formula  system  method  ZPVE correction to the activation barrier [eV]  zero-point correction to ΔE$_{rxn}$, to the separated products [eV]
H-passivated GaN(0001), except at the reaction site  reaction CH3* + H* → CH4(g) (recombinative desorption) at two neighbouring top atoms (Sc-CH3 and Ga-H), 75% H coverage of the top-layer atoms, lateral cell area 1.05 nm²  r2SCAN+rVV10  -0.05  0.08